{"compound": "uncharged 180° domain wall in an SnS-type monolayer of Sn2SeTe (Sn and Se above, Sn and Te below)", "system": "starting geometry with the wall between two rows, 2 walls in 10 unit cells", "method": "GGA-PBEsol", "remark": "not checked against measurements; the wall may be at a saddle, and functionals differ widely", "wall energy (negative if stripes are preferred) [meV/Å]": 9.65, "wall width (from the steepest gradient between rows) [Å]": 11.4, "peak polar displacement between the walls as a share of the uniform layer's": 0.92}